First-principles data

HSE06 + SOC run on HgCdS2 in P-4m2, holes finished: maximum S²σ/τ at room temperature = 15 ×10¹⁰ W/(m K² s), maximum S²σ/τ at 600 K = 42 ×10¹⁰ W/(m K² s), maximum S²σ/τ at 900 K = 74 ×10¹⁰ W/(m K² s)
r2SCAN + SOC run on stephanite (Ag5S4Sb), n-type conduction (remark: The undoped crystal's own electrons and holes change the coefficient by 10 μV/K or more up to 10¹⁸ per cm³ at 900 K, and the second set's often at heavier doping and lower temperature too. Those values hang on the gap, and on giving electrons and holes the same relaxation time. r2SCAN usually makes a gap too narrow. HSE06 gives these bands a gap of 1.54 eV) finished: maximum PF/τ at room temperature with a Seebeck coefficient of at least 100 μV/K in magnitude = 2.3 ×10¹⁰ W/(m K² s), maximum PF/τ at 600 K with a Seebeck coefficient of at least 100 μV/K in magnitude = 11 ×10¹⁰ W/(m K² s), maximum PF/τ at 900 K with a Seebeck coefficient of at least 100 μV/K in magnitude = 24 ×10¹⁰ W/(m K² s)
HSE06 + SOC run on lead(IV) oxide in C2/m, n-type conduction finished: maximum S²σ/τ at room temperature = 1.8 ×10¹⁰ W/(m K² s), maximum S²σ/τ at 600 K = 4.9 ×10¹⁰ W/(m K² s), maximum S²σ/τ at 900 K = 8.9 ×10¹⁰ W/(m K² s)
HSE06 + SOC run on La4O4Se2S in Amm2, electrons finished: maximum S²σ/τ at room temperature = 12 ×10¹⁰ W/(m K² s), maximum S²σ/τ at 600 K = 35 ×10¹⁰ W/(m K² s), maximum S²σ/τ at 900 K = 58 ×10¹⁰ W/(m K² s)